DFT results

C2/m In2Ge2O7(110) covered by P42/mnm MgF2(100) was studied in r2SCAN+rVV10 with HSE06 band edges, where its hole barrier from MgF2 into In2Ge2O7 equals -2.84 eV and its electron barrier from In2Ge2O7 into MgF2 equals 2.91 eV.